Simulation summary

RuSc [No. 221] (on the lattice of TiRu) was studied in GGA-PBEsol, where its bulk modulus equals 246 GPa. Within PBE+D3(BJ), 1T-SnS2 (+1.5% biaxial strain in the (0001) plane) is found to have a bulk modulus of 33 GPa. In the lab, unstrained SnS2 (P-3m1) shows a bulk modulus of 27.9 GPa. Within PET-OMat-S (machine-learned potential), TiMo3 [No. 223] is found to have a bulk modulus of 204 GPa. NbSiC2 [No. 115] was studied in DFT-LDA, where its bulk modulus equals 206 GPa. Within PET-OMAD-S (machine-learned potential), wurtzite CdSe (at 1 GPa) is found to have a bulk modulus of 56 GPa. In experiments on CdSe (wurtzite, P63mc) at ambient pressure, the bulk modulus is 53.7 GPa. Within GGA-PBEsol, Zn2STe [No. 156] (+1% biaxial strain in the (0001) plane) is found to have a bulk modulus of 57 GPa. Within PET-OMAD-S (machine-learned potential), InNaSe2 [No. 12] is found to have a bulk modulus of 41 GPa. BaMg2Si2 [I4/mmm] was studied in GGA-PBEsol, where its bulk modulus equals 53 GPa. Ga3AlSb4 [No. 215] was studied in PET-OMAD-S (machine-learned potential), where its bulk modulus equals 48 GPa. HgBa [No. 221] was studied in GGA-PBEsol, where its bulk modulus equals 29 GPa. Within GGA-PBEsol, Ni2ScSi2 [No. 139] is found to have a bulk modulus of 156 GPa. Within GGA-PBEsol, Ca3BN3 [No. 123] is found to have a bulk modulus of 87 GPa. AuKF4 [No. 140] was studied in GGA-PBEsol, where its bulk modulus equals 24 GPa. MoTiC [No. 109] was studied in PET-OMat-S (machine-learned potential), where its bulk modulus equals 198 GPa. TaTiGe2 [No. 166] was studied in PET-OMAD-S (machine-learned potential), where its bulk modulus equals 132 GPa. Within GGA-PBEsol, OsRu3Si4 [No. 229] is found to have a bulk modulus of 287 GPa. Within DFT-LDA, In4P3Sb [No. 215] is found to have a bulk modulus of 63 GPa. Within GGA-PBEsol, BN [F-43m] (+1.2% uniaxial strain along [001]) is found to have a bulk modulus of 375 GPa. In experiments on unstrained BN (cubic, F-43m), the bulk modulus is 400 GPa. Within GGA-PBEsol, AlCoCuTi [No. 99] is found to have a bulk modulus of 161 GPa. ZnCdO2 [No. 156] was studied in PET-OMAD-S (machine-learned potential), where its bulk modulus equals 116 GPa. Within GGA-PBEsol, CuAu-ordered AlGaN2 (+0.8% biaxial strain in the (001) plane) is found to have a bulk modulus of 189 GPa. Within GGA-PBEsol, wurtzite AlP [No. 186] is found to have a bulk modulus of 87 GPa. When AlP (F-43m) is measured, the bulk modulus is 95 GPa. Within GGA-PBEsol, zinc blende MgTe is found to have a bulk modulus of 36 GPa. Within PET-OMAD-S (machine-learned potential), TiZr3N4 [No. 221] is found to have a bulk modulus of 240 GPa.